Formula & System & Method & Remark & gas-phase ΔEel part of the activation Gibbs energy at 25 °C [kJ/mol] & Continuum solvation contribution to ΔG‡ at 25 °C [kJ/mol] & ZPE contribution to ΔG‡ at 25 °C [kJ/mol] & Thermal enthalpy contribution to the Gibbs free energy of activation at 25 °C [kJ/mol] & Entropic contribution (−TΔS‡) to the Gibbs free energy of activation at 25 °C [kJ/mol] \\
\hline
aqueous cleavage of the B-O bond of B(OH)2-OPO(OH)2 (a cluster model of borophosphosilicate glass) by acid hydrolysis with H3O⁺ & 3 extra explicit H2O, [etchant] = 1 M, associative pathway & ωB97M-V/SMD//B3LYP-D4 & this method missed its lab check; probably too high, as the hydronium must stay beside the bond & -50.5 & 20.1 & 11.7 & -7.9 & 71.3 \\
the aqueous cleavage of the Si-H bond of Si(GeH3)2(OH)-H (a cluster model of SiGe) by HF & 3 further explicit waters, etchant at 1 mol/L, associative path & ωB97M-V/SMD//B3LYP-D4 & this method missed its lab check & 24.8 & -2.1 & -3.7 & 0.7 & 50.0 \\
acetic acid attack in water that cleaves the Ga–O bond of a Ga(OH)2(H2O)-OGa(OH)2(H2O) cluster used to model Ga2O3 & extra explicit waters: 3, etchant: 1 M, path: new group binds to the metal first & ωB97M-V/SMD//B3LYP-D4 & this method missed its lab check; the metal has fewer neighbors than in many solids, so may react far more easily than its film; the metal may hold too few waters; ωB97M-V's barriers on metals are below measured ones; forms with a further bridge, which can be much lower, were left out & 51.5 & 6.4 & -10.8 & 0.0 & -1.6 \\
breaking of the Ga-N bond in [Ga(OH)3-NH2]⁻ (a model cluster for GaN under alkaline conditions) by HCl in aqueous solution & with 3 extra waters treated explicitly, 1 mol L⁻¹ preassembled etchant, metal first coordinates the incoming group & ωB97M-V/SMD//B3LYP-D4 & this method missed its lab check; the metal has fewer neighbors than in many solids, so may react far more easily than its film; the metal may hold too few waters; ωB97M-V's barriers on metals are below measured ones & 30.4 & 0.9 & -3.4 & -2.0 & 4.9 \\
the aqueous cleavage of the Si-O bond of SiH(OSiH3)2-OSiH3 (a cluster model of hydrogen silsesquioxane) by acid hydrolysis with H3O⁺ & 3 further explicit waters, etchant at 1 mol/L, associative path & ωB97M-V/SMD//B3LYP-D4 & this method missed its lab check; probably too high, as the hydronium must stay beside the bond & -9.6 & 29.4 & 6.5 & -5.1 & 68.7 \\
Si–Cl bond rupture by F⁻(aq) in the post-halogen-etch silicon model cluster Si(SiH3)3–Cl & 6 extra explicit H2O, [etchant] = 1 M, associative pathway & ωB97M-V/SMD//B3LYP-D4 & this method missed its lab check; rough, as its top isn't a saddle & 130.6 & -70.9 & -4.9 & 1.4 & -4.2 \\
aqueous cleavage of the Si-O bond of Si(CH3)2-O in the ring Si(CH3)2O(SiH2O)2 (a cluster model of a low-k organosilicate) by F⁻ & 3 extra explicit H2O, [etchant] = 1 M, associative pathway & ωB97M-V/SMD//B3LYP-D4 & this method missed its lab check & -79.9 & 71.6 & 12.8 & -3.2 & 62.9 \\
aqueous reaction of the HF2⁻ ion with Ge(OH)3-NH2 (a model cluster for the oxidised surface of germanium nitride) that breaks the Ge–N bond & 3 extra explicit H2O, [etchant] = 1 M, associative pathway & ωB97M-V/SMD//B3LYP-D4 & this method missed its lab check & 9.2 & -63.1 & 23.5 & -5.0 & 62.6 \\
the aqueous cleavage of the In-O bond of InF2(H2O)-OIn(OH)2(H2O) (a cluster model of In2O3) by HF with H3O⁺ & 3 further explicit waters, etchant at 1 mol/L, its parts already together, a path on which the metal first binds the new group & ωB97M-V/SMD//B3LYP-D4 & this method missed its lab check; rough, as its top isn't a saddle; the metal has fewer neighbors than in many solids, so may react far more easily than its film; the metal may hold too few waters; ωB97M-V's barriers on metals are below measured ones; forms with a further bridge, which can be much lower, were left out & 19.9 & 37.2 & 4.7 & -4.5 & 9.2 \\
the aqueous cleavage of the Si-N bond of Si(NH2)2F-NHSiH3 (a cluster model of silicon nitride) by HF2⁻ & no further explicit waters, etchant at 1 mol/L, associative path & ωB97M-V/SMD//B3LYP-D4 & this method missed its lab check; probably overstates the barrier, as another protonated group would leave first; with so few waters the separated reactants lie too high, so the etchant seems too reactive; ωB97M-V's Si-N barriers are far below those from measured etch rates & 8.4 & 50.9 & -9.5 & 1.3 & -1.5 \\
oxidation of the Ge–H bond in the germanium cluster model GeH(GeH3)2-H by HO2⁻ in water & 4 additional explicit water molecules, 1 M etchant, single-step oxidation & ωB97M-V/SMD//B3LYP-D4 & this method missed its lab check; B3LYP-D4 and ωB97M-V disagree, so the saddle may be misplaced; probably too high, as this functional overestimates saddles with a long O-O bond; ωB97M-V's barriers for Ge and SiGe are far above those from measured etch rates & 81.5 & 5.0 & -4.9 & 3.6 & 46.0 \\
the aqueous cleavage of the Si-Ge bond of Si(OH)3-GeH3 (a cluster model of SiGe) by water & 3 further explicit waters, in pure water, associative path & ωB97M-V/SMD//B3LYP-D4 & this method missed its lab check; ωB97M-V's barriers for Ge and SiGe are far above those from measured etch rates & 28.9 & -4.8 & 8.6 & -4.2 & 51.1 \\